- slab model of the tetragonal Hf₀.₅Zr₀.₅O₂ (110) surface (P42/nmc, free-standing, 6 cation layers), 4 H₂O adsorbed on each side of the slab per 26 Å² cell, Hf and Zr on alternating planes, indexed to a 3.6 × 3.6 × 5.2 Å bulk cell: r2SCAN+rVV10 (remark: not checked against measurements) mean bond length of O bound to 4 cations (at the surface) 2.22 Å, mean Bader charge of O bound to 4 cations (at the surface) -1.33 e, mean bond length of OH bound to 2 cations (at the surface) 2.21 Å, mean Bader charge of OH bound to 2 cations (at the surface) -0.68 e, mean Bader charge of H2O bound to no cations (at the surface) 0.00 e